DFT results

At the DFT (r2SCAN) level, Hf on Pb's site in Pb2ZrTiO6 (space group R3m) (on the 3a site with 9 O neighbours at a mean 2.77 Å) shows a nearest-neighbour Hf–O distance, charge state +2 of 1.96 Å, an off-center displacement of Hf (charge state +2) of 0.71 Å, a nearest-neighbour Hf–O distance, charge state +1 of 1.99 Å and an off-center displacement of Hf (charge state +1) of 0.72 Å.

According to hybrid DFT (HSE06), a Hf substitutional on Dy (Hf(Dy)) in cubic dysprosia (substitutional site 8a, coordination number 6 with O ligands, mean bond length at the site 2.28 Å) (remark: this charge state isn't settled) has a nearest-neighbour Hf–O distance, charge state +1 of 2.11 Å, an off-center displacement of Hf (charge state +1) of 0.00 Å, a nearest-neighbour Hf–O distance, charge state -1 of 2.11 Å and an off-center displacement of Hf (charge state -1) of 0.29 Å.

At the hybrid DFT (HSE06) level, a Hf substitutional on Ti (Hf(Ti)) in cubic perovskite STO (remark: this charge state isn't settled) shows a nearest-neighbour Hf–O distance, charge state +1 of 2.03 Å, an off-center displacement of Hf (charge state +1) of 0.03 Å, a nearest-neighbour Hf–O distance, charge state 0 of 2.04 Å and an off-center displacement of Hf (charge state 0) of 0.00 Å.